Simulation summary

AFQMC on the volume (with the RPA's size correction) run on Ba₃H₂Si₂O₆ (No. 166) finished: AFQMC equilibrium volume = 15.14 Å^3/atom, relative AFQMC correction to the equilibrium volume = 0.6 %, AFQMC bulk modulus = 75 GPa